Computed values

rev-vdW-DF2 run on SiO₂ (amorphous, surface OH: 4.1 nm⁻²), band of the rock of CH2 bonded to two C (mixed with the rock of CH3 bonded to C; one mode per cell) at the reacting site before the step O-H* + O-Ru(EtCp)* → (O)2Ru* + EtCpH (earlier: Ru(EtCp)(dmpd) binds at O-H and loses dmpd as Hdmpd; dmpd = 2,4-dimethylpentadienyl), simulation cell of 1.5 nm² (remark: such values missed their lab check in r2SCAN+rVV10; one small patch, and a learned potential made the glass) finished: harmonic normal-mode frequency = 768 cm-1